First-principles data

[r2SCAN+rVV10 with HSE06 band edges] α-SnO (space group P4/nmm), interstitial C (remark: a lower state may be missing; a further charge may be stable; this method missed its lab check): maximum stable charge state, q_max = -1 e, minimum stable charge state = -2 e